{"formula": "GaP", "sg": "F4̄3m", "case": "coherent twin boundary with (111) as the twin plane, rotation-type twin, boundary-to-boundary separation 34 Å", "xc": "TASK on r²SCAN geometries", "remark": "not checked against measurements; a shift away from the gap comes only from the repetition", "theoretical band-gap shrinkage [eV]": 0.006, "valence band maximum relative to that of the perfect crystal [eV]": 0.011, "ΔEc relative to the perfect crystal (positive = higher in energy) [eV]": 0.005}
{"formula": "tetragonal (P42/nmc) Hf₀.₅Zr₀.₅O₂:Lu with Lu at a cation-site fraction of 6.25% and compensating V_O at an O-site fraction of 1.56%", "case": "εxx = εyy = -2% referred to the polar phase's (111) plane, this phase's own lowest-energy orientation, one SQS realization, Hf₁₅Zr₁₅Lu₂O₆₃", "xc": "LDA", "remark": "not checked against measurements", "mean optical dielectric constant": 5.33}
{"formula": "SiH₂Cl/TiSi(210) (Si termination, lattice parameters b < c < a)", "xc": "rev-vdW-DF2", "shortest interfacial Si–Ti bond, adsorbate Si to surface Ti [Å]": 2.49, "shortest adsorbate-surface Si-Si bond length [Å]": 2.88, "shortest interfacial H–Ti bond, adsorbate H to surface Ti [Å]": 2.01, "shortest interfacial Cl–Ti bond, adsorbate Cl to surface Ti [Å]": 2.56, "maximum Si-H bond length within the adsorbate [Å]": 1.60, "d_Si–Cl of the adsorbed species [Å]": 2.30}
{"formula": "otherwise H-terminated Ge(001)-(2×1)", "case": "reaction Ge2H6(g) → Ge2H5* + H* (dissociative adsorption) at the two atoms of one dimer (bare Ge and bare Ge), A = 2.56 nm² per surface cell", "xc": "HSE06-D3(BJ)//r²SCAN+rVV10 with a ωB97M-V cluster correction", "remark": "r2SCAN+rVV10 missed its lab check on barriers", "surface reaction barrier from the adsorbed reactant, E_act [eV]": 0.79, "transition-state energy relative to the separated reactants [eV]": 0.12, "activation energy of the reverse reaction [eV]": 2.30, "overall barrier height, largest energy difference between any state and a later, higher one [eV]": 0.79}
{"formula": "Mo(110) (clean surface)", "case": "GaCl3 adsorbed on a full inhibitor layer of (dimethylamino)trimethylsilane (bound by SiMe3(NMe2) → SiC5H14N* + ½ H2; 2.0 per nm²), A = 1.54 nm² per cell", "xc": "transition-state theory on optB88-vdW//r²SCAN+rVV10", "remark": "not checked against measurements; with estimated vibrations", "activation energy for molecular desorption from the Arrhenius equation at 250 °C [eV]": 1.97, "log10 k_des (k_des in s⁻¹) for desorption of the intact molecule at 150 °C": -6.3, "log10 k_des (k_des in s⁻¹) for desorption of the intact molecule at 250 °C": -1.7, "log10 k_des (k_des in s⁻¹) for desorption of the intact molecule at 350 °C": 1.3}
{"formula": "VOCl3 adsorbed on α-cristobalite SiO2(101) with 4.9 single silanols per nm²", "case": "coverage 0.61 per nm², intact", "xc": "RPBE-D3//r²SCAN+rVV10", "remark": "the same calculation in r2SCAN+rVV10 missed its lab check", "adsorption energy, defined as E(adsorbate/surface) − E(surface) − E(free adsorbate) [eV]": -0.30}
{"formula": "amorphous InGaZnO4 (cooled at 270 K/ps)", "case": "24 Ga atoms, defect-free, quenched sample 1", "xc": "r²SCAN", "remark": "not checked against measurements; a learned potential made the glass", "mean initial-state Ga 1s BE shift of the 18 atoms with 4 O nearest neighbors (vs. the overall Ga mean) [eV]": 0.00, "mean initial-state Ga 1s BE shift of the 5 atoms with 5 O nearest neighbors (vs. the overall Ga mean) [eV]": -0.12}
{"formula": "wurtzite ZnO", "sg": "P6₃mc", "case": "Sb-on-Zn substitution, charge +2, spin 1/2, about C3v symmetry, nucleus: Zn with 4 O at 1.93 to 2.08 Å, 3.35 Å from the atom with the most spin, mean of 6 alike", "xc": "r²SCAN on HSE06 geometries", "remark": "this charge is never the stable one", "⁶⁷Zn electric quadrupole coupling e²qQ/h [MHz]": 21.8, "net spin within the atom's Voronoi cell [electrons]": 0.004}
{"formula": "tetragonal (P42/nmc) HfO₂:Sc with Sc at a cation-site fraction of 6.25% and compensating V_O at an O-site fraction of 1.56%", "case": "εxx = εyy = +1% referred to the polar phase's (111) plane, this phase's own lowest-energy orientation, one SQS realization, Hf₃₀Sc₂O₆₃", "xc": "PBEsol", "remark": "the same calculation in r2SCAN+rVV10 missed its lab check; the tetragonal cell is distorted, and is tetragonal only on average", "one third of the trace of the static dielectric tensor at fixed strain": 31.6, "static εzz at fixed strain, z along the film normal and the fourfold axis at about 55° to z": 33.6, "lowest principal static κ at fixed strain": 21.2, "intermediate principal value of the clamped static dielectric tensor": 35.2, "largest principal low-frequency dielectric constant, clamped (fixed strain)": 38.5}
{"formula": "H transfer from adsorbed SiH₂OC(CH₃)(CHC(CH₃)(O)) to the Si-terminated IrSi(011) surface (lattice constants b < a < c) to give SiHOC(CH₃)(CHC(CH₃)(O))* and H*", "xc": "r²SCAN+rVV10//rev-vdW-DF2", "remark": "the same calculation in rev-vdW-DF2 missed its lab check", "energy barrier for the surface reaction from the adsorbed initial state [eV]": 0.21}
{"formula": "aqueous Si–O hydrolysis (cluster: Si(OSiH₃)₂F-OSiH₃, model for: SiO₂, reagent: H2O, assisting species: H₂SO₄)", "case": "associative mechanism, 3 additional explicit waters, preformed etchant complex at 1 mol/L", "xc": "ωB97M-V/SMD//B3LYP-D4", "remark": "this method missed its lab check", "ΔG(separated reactants → product complex) at 25 °C [kJ/mol]": 43.3}
{"formula": "ZrN", "sg": "Fm-3m", "case": "Ni migration by the vacancy mechanism, on Zr's site, paired with a vacancy of Zr", "xc": "optB86b-vdW on r²SCAN geometries", "remark": "the same calculation in r2SCAN missed its lab check", "activation energy for diffusion with a frozen-in vacancy concentration [eV]": 2.63}
{"formula": "self-localized holes in the peroxide configuration (q = +2) in an amorphous In-Ga-O network with 1 In to every 1 Ga", "case": "on atoms at most a few Å from an O site at the VB maximum, starting bond distances to Ga/In/In = 1.87/2.04/2.23 Å", "xc": "DD-PBE0", "remark": "a learned potential made the glass; not checked against measurements, and a related check on crystals missed; a single hole may be bound too weakly; one site in one model; a lower form of another sort isn't counted", "defect correlation energy U_eff [eV]": -0.80}
{"formula": "an isolated pair of neutral H and Pt atoms", "case": "lowest electronic state found, classical scattering by the repulsive part of the potential, by centre-of-mass energy", "xc": "scalar-relativistic CCSD(T)", "remark": "not checked against measurements", "σm at 100 eV [Å²]": 1.16, "σm at 300 eV [Å²]": 0.592, "σm at 1000 eV [Å²]": 0.232, "σm at 3000 eV [Å²]": 0.0859}
{"formula": "surface-chlorinated rutile-type TiO₂(110) with Cl areal densities of 2.6 nm⁻² (terminal) and 2.6 nm⁻² (bridging)", "case": "etch step *TiCl2 + HCl(g) → *TiCl2-Cl + H (on 1 O) (HCl splitting its H-Cl bond), initial-state bond distances from one Ti at the site: 1.83, 1.84, 1.96 and 2.01 Å to O, 2.47 and 2.50 Å to Cl, surface cell of 1.15 nm²", "xc": "rev-vdW-DF2//r²SCAN+rVV10", "remark": "not checked against measurements; a higher saddle may lie on the way; includes the strain of a crowded layer; other bonds change too; sensitive to the slab's thickness; the product isn't quite the equation's; the saddle covers only a later part of the step; the saddle covers only part of the step", "activation energy of the reverse reaction [eV]": 0.75}
{"formula": "vapor-phase ligand metathesis of NbBr₅ with Si₂H₆ giving NbHBr₄ and SiH₃SiH₂Br", "xc": "PW6B95-D3(BJ)//ωB97X-D3(BJ)", "remark": "not checked against measurements", "298 K reaction enthalpy [kJ/mol]": 17.6}
{"formula": "cyclo[C(CC)CHCHC(CH2)CHCH] adsorbed on Ru(0001)", "xc": "RPBE//rev-vdW-DF2", "remark": "the same calculation in rev-vdW-DF2 missed its lab check", "ΔEf [CH₄(g)/H₂(g) reference] [eV]": 11.43}
{"formula": "electron-impact fragmentation of Al(SiCl₃)Cl₂ gas into the positive ion AlCl₂⁺ and the negative ion SiCl₃⁻", "xc": "r²SCAN-D4//ωB97X-D3(BJ)", "remark": "not checked against measurements", "thermodynamic threshold energy at 0 K [eV]": 8.00}
{"formula": "NiAl", "sg": "Pm3̄m", "case": "freestanding (100) thin film (t = 1.29 nm), 9 atomic layers, Al-terminated on both sides, ordered F adlayer of 6.1 atoms/nm² on the top surface, T = 300 K, transport along [010]", "xc": "r²SCAN", "remark": "not checked against measurements", "width-normalised Sharvin conductance GSh/W [G₀/nm]": 15.4, "specific ballistic conductance Gb/A [×10¹⁵ S/m²]": 0.924, "ballistic conductance per unit area relative to bulk": 0.935, "conductivity ratio σ/σ_bulk assuming equal, constant relaxation times": 0.855, "ballistic conductance relative to the clean film along the same crystal direction": 0.998}
{"formula": "Si(100)-(2×1), with one H on each dimer atom", "case": "reaction Mo(MeCp)(CO)2(NO) → Mo(MeCp)(CO)(NO)* + CO (Mo(MeCp)(CO)2(NO) = dicarbonyl(methylcyclopentadienyl)(nitrosyl)molybdenum), 1.18 nm² cell, gas at 10 Pa", "xc": "transition-state theory on optB88-vdW//r²SCAN+rVV10", "remark": "r2SCAN+rVV10 missed its lab check on sticking probabilities", "log10(r_net / s⁻¹) per site at 150 °C, competing reactions neglected": -11.2, "log10(r_net / s⁻¹) per site at 250 °C, competing reactions neglected": -9.3, "log10(r_net / s⁻¹) per site at 350 °C, competing reactions neglected": -8.0, "log10(r_net / s⁻¹) per site at 450 °C, competing reactions neglected": -7.0}
{"formula": "aluminum adatom on a (101)-oriented, Al-terminated surface of Os₂Al₃-structure Ru₂Al₃", "case": "bulk-terminated, minimum-surface-energy termination", "xc": "RPBE", "remark": "not checked against measurements; this ideal face wouldn't be stable in equilibrium; uses lower magnetic states in which it wasn't relaxed", "E_form^eff (T = 300 °C, vs. bulk crystal at exact stoichiometry) [eV]": -0.23}
{"formula": "single copper adatom on Ta(110) whose surface layer is a quarter Si", "xc": "transition-state theory on PBEsol with r²SCAN+rVV10's prefactor", "remark": "not checked against measurements; the added element's arrangement is assumed", "jump rate per path along the easiest diffusion direction at 25 °C [s⁻¹]": 8.9, "jump rate per path along the easiest diffusion direction at 100 °C [s⁻¹]": 2000, "jump rate per path along the easiest diffusion direction at 250 °C [s⁻¹]": 910000, "jump rate per path along the easiest diffusion direction at 400 °C [s⁻¹]": 2.8e+07}
{"formula": "the aqueous cleavage of the Si-O bond of Si(OH)3-OSiH3 (a cluster model of SiO2) by water", "case": "3 further explicit waters, in pure water, an alternative to the lowest path found, associative path", "xc": "ωB97M-V/SMD//B3LYP-D4", "remark": "this method missed its lab check", "maximum Gibbs energy rise from the reactants or any minimum to a later transition state at 25 °C [kJ/mol]": 85.5}
{"formula": "the third transition state in the aqueous cleavage of the Sn-O bond of Sn(OH)3-OIn(OH)2(H2O) (a cluster model of an oxide of In, Ga, Zn or Sn, such as IGZO or ITO) by H3PO4", "case": "3 further explicit waters, etchant at 1 mol/L, a path on which the metal first binds the new group; at this point: Sn-O breaks", "xc": "B3LYP-D4/C-PCM", "Sn–O distance to the leaving group [Å]": 3.168, "magnitude of the imaginary frequency ν‡ [cm^-1]": 93}
{"formula": "pair of neutral Ta and Tl atoms in vacuum", "case": "energies in the center-of-mass system, classical scattering by the repulsive branch of the lowest state identified", "xc": "scalar-relativistic CCSD(T)", "remark": "not checked against measurements", "σm at 100 eV [Å²]": 5.87, "σm at 300 eV [Å²]": 3.82}
{"formula": "reaction W(CH3C(CH2)(CH3)N)* → W* + CH3C(CH2)(CH3)N* on Si-terminated tetragonal WSi2(112)", "xc": "r²SCAN+rVV10//rev-vdW-DF2", "remark": "the same calculation in rev-vdW-DF2 missed its lab check; the saddle has no imaginary mode on a rigid slab; the barrier may be too low, as DFT didn't follow the whole path; a much lower path may exist; an earlier saddle may be higher", "energy barrier for the surface reaction from the adsorbed initial state [eV]": 1.59}
{"formula": "third transition state in the aqueous cleavage of the Si-O bond of SiF2-O in the ring SiF2O(SiH2O)2 (a cluster model of strained SiO2) by HF2⁻", "case": "3 further explicit waters, etchant at 1 mol/L, associative path; at this point: 2 H transfers", "xc": "B3LYP-D4/C-PCM", "Si–O distance to the leaving group [Å]": 1.893, "magnitude of the imaginary frequency ν‡ [cm^-1]": 540}
{"formula": "surface reaction CH₂C(O)CHC(CH)O_ads → CH₂C(O)CHC(C)O_ads + H_ads on single-crystal Rh(211)", "xc": "harmonic transition-state theory on optB88-vdW//rev-vdW-DF2", "remark": "the same calculation in rev-vdW-DF2 missed its lab check on barriers", "base-10 logarithm of the forward reaction rate constant in s⁻¹ at 200 °C": 7.2, "base-10 logarithm of the forward reaction rate constant in s⁻¹ at 300 °C": 8.3, "base-10 logarithm of the forward reaction rate constant in s⁻¹ at 400 °C": 9.1, "300 °C reverse rate constant per site at unit coverages, log10(k/s⁻¹)": 5.3}
{"formula": "a Si dangling bond (backed by three C) near the interface of Al2O3 on 4H-SiC(0001)", "case": "0.8 Å into the 4H-SiC from interface 1, the Si face, (0001), of 4H-SiC against Al2O3, total charge 0, reaction: Si• + H2O → Si-OH + H", "xc": "HISS", "remark": "one path at one site in one model; an end point may not be fully relaxed; more than one step, with one saddle converged; the path dips below its end; not checked against measurements", "reverse reaction barrier [eV]": 0.95}
{"formula": "AuTl2", "sg": "I4/mcm", "case": "r2SCAN structure", "xc": "LAK + Boltzmann transport with a constant mean free path", "remark": "not checked against measurements", "transverse ordinary magnetoresistance Δρ/ρ0 (three-axis mean, B × mean free path = 100 T·nm) [%]": 3.4, "transverse ordinary magnetoresistance Δρ/ρ0 (three-axis mean, B × mean free path = 1000 T·nm) [%]": 80, "longitudinal orbital MR ratio [ρ(B) − ρ(0)]/ρ(0) at Bℓ = 100 T nm, three-axis mean [%]": 1.5, "longitudinal orbital MR ratio [ρ(B) − ρ(0)]/ρ(0) at Bℓ = 1000 T nm, three-axis mean [%]": 20}
{"formula": "gaseous Ge(NMe2)4", "case": "name: tetrakis(dimethylamino)germane", "xc": "binary-encounter-Bethe (BEB) theory on Hartree-Fock orbitals with an ωB97M-V threshold", "remark": "not checked against measurements", "total ionisation cross section σ_ion for 50 eV electrons [Å²]": 31.9, "total ionisation cross section σ_ion for 70 eV electrons [Å²]": 34.1, "total ionisation cross section σ_ion for 100 eV electrons [Å²]": 33.3, "total ionisation cross section σ_ion for 200 eV electrons [Å²]": 26.5, "total ionisation cross section σ_ion for 500 eV electrons [Å²]": 15.6, "total ionisation cross section σ_ion for 1000 eV electrons [Å²]": 9.42}
{"formula": "glassy Ga₂O₃", "case": "Ga atom (bonded to 5 O; to 6 O without the defect; 2.13 Å from the defect) at an O vacancy holding one H (charge +1; as H on metal; the missing O was bonded to 4 Ga; nearest metals Ga at 1.8 Å, Ga at 2.1 Å, Ga at 2.2 Å, Ga at 2.3 Å and Ga at 3.4 Å)", "xc": "r²SCAN", "remark": "such values missed their lab check; a learned potential made the glass", "⁷¹Ga QCC (C_Q) [MHz]": -19.7, "asymmetry ηQ of the quadrupole coupling tensor": 0.33}